Computed values

Compound	Symmetry	Case	Theory	Frequency below which heat is carried (50%) [cm-1]	Frequency below which heat is carried (90%) [cm-1]
KNaNdTaO5	P4/nmm	at T = 300 K	r2SCAN meta-GGA	46	259
lime (calcia)	-	at T = 300 K	r2SCAN meta-GGA	155	280
orthorhombic cordierite Mg2Al4Si5O18	-	at T = 600 K	r2SCAN meta-GGA	65	234
lanthanum zinc sulfide (La2ZnS4)	Pnma	at T = 300 K	r²SCAN+rVV10	31	98
rynersonite (calcium metatantalate)	-	at T = 300 K	r2SCAN meta-GGA	80	162
barium iron titanium oxide (Ba2Fe2Ti4O13)	C2/m	at T = 600 K	r²SCAN+U	61	342
CaAl2Si2-type BaCd2As2	-	at T = 300 K	r²SCAN+rVV10	40	66
titanium manganese rhodium germanide (TiMnRhGe)	F-43m	at T = 300 K	r2SCAN meta-GGA	116	238
Ce3MgAlS7	P63	at 300 K	r2SCAN meta-GGA	37	122
cobalt platinum oxide (Co2Pt2O7)	Fd-3m	at T = 600 K	r²SCAN+U	73	255
ordered MgTe0.8S0.2	I-4m2	at T = 300 K	r²SCAN+rVV10	36	78
lanthanum oxysulfate	C2/c	at T = 600 K	r2SCAN meta-GGA	70	412
PdCuAsO	P4/nmm	at T = 300 K	r2SCAN meta-GGA	59	218
tantalum cobalt gallium antimonide (Ta2Co2GaSb)	I-42d	at T = 600 K	r2SCAN meta-GGA	68	141
AgGe2As3	Cc	at T = 600 K	r2SCAN meta-GGA	29	98
BaSnTeO6	P-31c	at T = 600 K	r2SCAN meta-GGA	63	237